## KNaSeO$_{4}$ in P-3m1
DFT-PBEsol results
remark: doubtful
orientationally averaged effective hole mass (harmonic average): 4.463 m0

## La$_{3}$ScO$_{6}$ in Cm
r2SCAN+rVV10 results
orientationally averaged effective hole mass (harmonic average): 1.930 m0

## AlBN2 in P-4m2, -1% biaxial strain in the (110) plane
r2SCAN+D3(BJ) results
orientationally averaged effective hole mass (harmonic average): 0.711 m0
strain energy per atom: 2.904 meV atom⁻¹
average in-plane stress (tensile positive): -5.207 GPa

## NaNbSe$_{2}$ in P6$_{3}$/mmc, +2.4% biaxial strain in the (0001) plane, other dimensions held
DFT-PBEsol results
orientationally averaged effective hole mass (harmonic average): 0.733 m0
strain energy per atom: 11.50 meV atom⁻¹
average in-plane stress (tensile positive): 3.945 GPa

## PZT 50/50 in Imm2, +3% shear strain between [010] and [001]
DFT-PBE results
orientationally averaged effective hole mass (harmonic average): 0.600 m0
strain energy per atom: 1.360 meV atom⁻¹
shear stress: 1.314 GPa

## Ca$_{2}$TiSnO$_{6}$ in P4/mmm
PBEsol+U results
remark: doubtful
orientationally averaged effective hole mass (harmonic average): 1.116 m0

## 2H-lead iodide
DFT (LDA) results
orientationally averaged effective hole mass (harmonic average): 0.669 m0

## strontium gallium tantalate in I4/m, +1% biaxial strain in the (001) plane, other dimensions held
DFT-PBE results
remark: doubtful
orientationally averaged effective hole mass (harmonic average): 1.532 m0

## GaAlBN3 in P3m1
rev-vdW-DF2 results
orientationally averaged effective hole mass (harmonic average): 0.523 m0

## Ga2AlP3 in C222, +3% biaxial strain in the (010) plane
DFT-PBE results
orientationally averaged effective hole mass (harmonic average): 0.232 m0
strain energy per atom: 14.10 meV atom⁻¹
average in-plane stress (tensile positive): 3.568 GPa

## K$_{3}$Mo$_{2}$O$_{7}$I in P6$_{3}$/mmc
RPBE results
orientationally averaged effective hole mass (harmonic average): 5.997 m0

## GeSi7C8 in Pm, on the lattice of SnSi7C8
DFT-PBEsol results
orientationally averaged effective hole mass (harmonic average): 0.639 m0

## 8H-ZnS in P63mc
DFT (r2SCAN) results
orientationally averaged effective hole mass (harmonic average): 0.440 m0
lab value: ZnS (phase not stated): hole mass 0.59 m_e

## spinel tin nitride, at 6 GPa
DFT-PBEsol results
remark: doubtful
orientationally averaged effective hole mass (harmonic average): 0.793 m0

## potassium germanium iodide in R3m
DFT-PBEsol results
orientationally averaged effective hole mass (harmonic average): 0.057 m0

## Mg$_{4}$TiSiO$_{8}$ in F-43m
DFT (r2SCAN) results
orientationally averaged effective hole mass (harmonic average): 2.305 m0
polycrystalline shear modulus in the Voigt-Reuss-Hill approximation: 100.0 GPa
Young's modulus E in the Hill approximation: 252.1 GPa
second-order elastic constant C$_{11}$: 290.9 GPa
second-order elastic constant C$_{12}$: 117.5 GPa